Crystal & Symmetry & Case & Functional & Electron work function [eV] & experiment \\
\hline
Ca₂CuNiN₂(001) slab & P4₂/mnm & - & DFT-PBEsol & 1.92 & - \\
MnZn₂(105) slab & I4/mmm & - & DFT-r2SCAN & 4.25 & - \\
TaNb₂(105) slab & I4/mmm & - & DFT-r2SCAN & 4.10 & - \\
FeNi₇(110) slab & Fm3̄m & - & DFT-r2SCAN & 4.51 & - \\
Ca₅P₃(130) slab & C2/m & - & DFT-r2SCAN & 2.68 & - \\
Mo₂MnB₂(210) slab & P4/mbm & - & r2SCAN+rVV10 & 4.65 & - \\
Sc₂Ir₅SnB₂(111) slab & P4/mbm & - & DFT-r2SCAN & 3.99 & - \\
CoPd5Si2 & Pmn21 & (100) surface & DFT-r2SCAN & 4.31 & - \\
MoCr₂Mn₂(103) slab & I4/mmm & - & r2SCAN+rVV10 & 4.21 & - \\
Ta₂CoB₂(013) slab & Immm & - & DFT-r2SCAN & 4.60 & - \\
Co₂Be(310) slab & I4/mcm & - & DFT-PBEsol & 4.77 & - \\
Ti₆C(0001) slab & R3̄ & - & DFT-r2SCAN & 4.49 & - \\
Ga₂Sb₂S(112̄3) slab & P6̄m2 & - & r2SCAN+rVV10 & 4.66 & - \\
Cs₄LiMgFe₂(CN)₁₂(0001) slab & R3̄m & - & DFT-r2SCAN & 5.43 & - \\
Mn2TiSi & I4/mmm & (118) surface & DFT-r2SCAN & 4.36 & - \\
Co₃Ni₄B₃(101̄0) slab & P6₃mc & - & DFT-PBEsol & 4.93 & - \\
cubic barium cobaltate(211) slab & - & - & DFT-r2SCAN & 5.22 & - \\
Fe₃Ni(331) slab & Fm3̄m & - & DFT-r2SCAN & 4.34 & - \\
Zr₂Re₃Zn(0001) slab & P6₃/mmc & - & DFT-r2SCAN & 3.57 & - \\
Sc₂RhSb(110) slab & Fm3̄m & - & DFT-r2SCAN & 3.88 & - \\
CoAuO₂(010) slab & Cmmm & - & DFT-r2SCAN & 5.16 & - \\
TlZn₂AuO₄(112̄0) slab & R3̄m & - & DFT-r2SCAN & 5.09 & - \\
HfTa₂C₂(0001) slab & R3̄m & - & DFT-r2SCAN & 5.02 & - \\
Fe3Al & Pm-3n & (100) surface & DFT-r2SCAN & 4.02 & - \\
FeNi₂Ge₃(101) slab & Pnma & - & DFT-r2SCAN & 4.84 & - \\
C11b niobium disilicide(001) slab & I4/mmm & - & DFT-r2SCAN & 4.20 & NbSi2 (P6222): work function = 4.19 eV (298 K) \\
NaCa3Mn8Si8 & P4/mmm & (001) surface & DFT-PBEsol & 2.49 & - \\
HfTiC(110) slab & P4/mmm & - & DFT-r2SCAN & 3.82 & - \\
LaCo₄Ru(130) slab & Cmmm & - & DFT-r2SCAN & 3.61 & - \\
NaCdBi(201) slab & Pnma & - & DFT-r2SCAN & 3.49 & - \\
Cr₃GaC(130) slab & Cmcm & - & DFT-r2SCAN & 4.60 & - \\
Mn₂FeN₂(001) slab & I4/mmm & - & DFT-r2SCAN & 3.31 & - \\